PBEsol on HSE06 geometries gives chromium substituting for magnesium in MgO (magnesia) (Fm-3m) (charge +2, spin 1, about C2h symmetry, nucleus: Mg with 6 O at 2.06 to 2.14 Å, 3.01 Å from the atom with the most spin, mean of 8 alike) (remark: the isotropic part lacks core polarization) an isotropic part of the ²⁵Mg hyperfine tensor of -1.18 MHz and an axial component b of the ²⁵Mg hyperfine tensor (A∥ = A_iso + 2b) of -0.22 MHz.